Computed values

amorphous indium gallium zinc oxide with an atomic ratio of In:Ga:Zn = 2:2:1, O atom (bonded to 1 In and 2 Ga; 3.97 Å from the defect) at interstitial H (charge -1; as H on metal; nearest metals Zn at 1.7 Å, Ga at 1.7 Å, Ga at 3.1 Å, Ga at 3.4 Å and Zn at 3.5 Å) / r2SCAN (remark: such values missed their lab check; a learned potential made the glass; usually not the lowest form at this charge) / quadrupole coupling C_Q of ¹⁷O: 5.53 MHz / field-gradient asymmetry η: 0.49